Simulation summary

Compound	Space group	Method	Calculated minimum direct band gap (G0W0+SOC) [eV]	Lowest direct bandgap relative to the fundamental bandgap (one-shot GW with spin-orbit interaction) [eV]
orthorhombic lutetium phosphate	Cmcm, no. 63	G0W0@r²SCAN (with r²SCAN's spin-orbit coupling added)	9.43	0.64
trigonal ordered Ba₀.₅Ca₀.₅In₂AsP	P-3m1, no. 164	G0W0@r²SCAN (with r²SCAN's spin-orbit coupling added)	0.74	0.00
M'-yttrium tantalate	P2/c, no. 13	G0W0@r²SCAN (with r²SCAN's spin-orbit coupling added)	6.71	0.44
tetragonal Cd₂AsI	I-42d, no. 122	G0W0@r²SCAN (with r²SCAN's spin-orbit coupling added)	1.51	0.00
monoclinic SbAsTe₃	C2/m, no. 12	G0W0@r²SCAN (with r²SCAN's spin-orbit coupling added)	0.42	0.10
orthorhombic ZnBe₂Se₃ (zinc beryllium selenide)	Imm2, no. 44	G0W0@r²SCAN (with r²SCAN's spin-orbit coupling added)	4.18	0.24
rhombohedral PO₂	R3m, no. 160	G0W0@r²SCAN	8.59	0.00
orthorhombic strontium metaborate	Pccn, no. 56	G0W0@r²SCAN (with r²SCAN's spin-orbit coupling added)	8.67	0.00
monoclinic Na₂TiOS₂	P2₁/c, no. 14	G0W0@r²SCAN	4.53	0.00
orthorhombic ZnGa₂GeN₄	Pmn2₁, no. 31	G0W0@r²SCAN (with r²SCAN's spin-orbit coupling added)	3.41	0.00
4H-tin diselenide	-	G0W0@r²SCAN (with r²SCAN's spin-orbit coupling added)	1.53	0.30
cubic Ba₂Ge (barium germanide)	Fm-3m, no. 225	G0W0@r²SCAN (with r²SCAN's spin-orbit coupling added)	0.30	0.00
orthorhombic ordered Ge₀.₅Si₀.₅O₂	Cmmm, no. 65	G0W0@r²SCAN (with r²SCAN's spin-orbit coupling added)	6.34	0.00
Cs4KSiBiAs2	P21/m	G0W0@r²SCAN (with r²SCAN's spin-orbit coupling added)	1.32	0.12
rhombohedral barium metaniobate	R3m, no. 160	G0W0@r²SCAN (with r²SCAN's spin-orbit coupling added)	3.66	0.00
monoclinic NaBi₄Mg₂O₄F₉	C2/c, no. 15	G0W0@r²SCAN (with r²SCAN's spin-orbit coupling added)	4.78	0.01
chalcopyrite cadmium silicon arsenide	I-42d, no. 122	G0W0@r²SCAN (with r²SCAN's spin-orbit coupling added)	1.53	0.00
Zn6GaAlSb4Te5	P21	G0W0@r²SCAN (with r²SCAN's spin-orbit coupling added)	1.71	0.03
orthorhombic Pt₂SiS₂	Pbcn, no. 60	G0W0@r²SCAN (with r²SCAN's spin-orbit coupling added)	0.90	0.37